[PBEsol+DMFT] tetragonal MgVGe in P4/nmm, (100) surface, slab thickness = 3.8 Å: long-time d-shell moment in the paramagnet (maximum over sites) = 1.073 μ_B, maximum instantaneous local moment of a d shell = 2.186 μ_B, quasiparticle mass renormalisation = 1.863
[PBEsol+DMFT] tetragonal CrIr2Rh in P4/mmm, V_{Rh}[0] defect, 32-atom host supercell: long-time d-shell moment in the paramagnet (maximum over sites) = 1.457 μ_B, maximum instantaneous local moment of a d shell = 2.498 μ_B